DFT results

Formula, Symmetry, Case, Theory, Remark, Mean electron effective mass [m_e], lab value
zinc-blende CdTe, -, at p = 4.5 GPa, PBEsol, -, 0.07, "CdTe (zincblende, F-43m) at ambient pressure: electron mass 0.1 m_e"
wurtzite BP, -, "+2.4% biaxial strain in (11-20), no Poisson relaxation", LDA, -, 0.34, "unstrained BP (zincblende, F-43m): electron mass 0.67 m_e (300 K)"
MgPb2S2Se, P-3m1, -, rev-vdW-DF2, -, 0.26, -
GaB2N2P, P3m1, on the lattice of AlB2N2P, r2SCAN, -, 0.41, -
3C-SiC, F-43m, +1.6% uniaxial strain along [110], rSCAN, "doubtful: differences from other cells or methods may come from unequal k-meshes, smearings or other settings", 0.30, "unstrained SiC (zincblende, F-43m): electron mass 0.31 m_e"
Zn2MgTe3, P3m1, at the lattice parameters of MgCd2Te3, LDA, -, 0.07, -
LiKTe, P4/nmm, at p = 4 GPa, mBJ+SOC, doubtful, 0.74, -
cubic perovskite HgCsF3, -, -, PBEsol, -, 0.31, -
MgCN2, R-3m, "+2.4% biaxial strain in (0001), no Poisson relaxation", GLLB-SC, -, 1.12, -
BaTe3, P-421m, -, LDA, "doubtful: the cells may differ in a second way, such as a distortion that only some of them made, so their differences needn't come from the stated change", 0.16, -
delafossite CuInO2, R-3m, -, r2SCAN+D3(BJ), -, 0.50, -
ordered Al0.75In0.25Sb, P-43m, -, LDA, doubtful, 0.12, -
zinc-blende InP, F-43m, -2.25% uniaxial strain along [001], PBEsol, -, 0.05, "unstrained InP (zincblende, F-43m): electron mass 0.078 m_e"
AlB2N3, I-4m2, "+1% biaxial strain in (100), no Poisson relaxation", PBEsol, -, 0.43, -
LiI, Fm-3m, -0.75% biaxial strain in the (001) plane, mBJ, doubtful, 0.56, -
ordered Ga0.5Al0.5N, R3m, -, PBE, -, 0.23, -
Al3P2As, I-4m2, -, PBE, doubtful, 0.33, -
zinc-blende ZnS, F-43m, at 2.5 GPa, revPBE+D3(BJ), -, 0.19, "ZnS (zincblende, F-43m) at ambient pressure: electron mass 0.3 m_e (298 K)"
AgCs2SbCl6 double perovskite, -, ε_biax = +3.6% in the (111) plane, WC, -, 0.36, -
beta-cristobalite SiO2, I-42d, +2% strain applied along the [001] axis, WC, -, 0.56, "SiO2 (amorphous): electron mass 0.5 m_e (film, tunnelling effective mass, thermally grown thin oxide, Fowler-Nordheim tunnelling)"
Sr2ZnAs2, I4/mmm, -, r2SCAN, doubtful, 0.46, -
2H-AlN, -, -, PBEsol, -, 0.30, -
rock-salt LiCl, -, -, WC, -, 0.43, -
Mg2GeO4, Fd-3m, ε_biax = +0.75% in the (001) plane, PBEsol, -, 0.32, -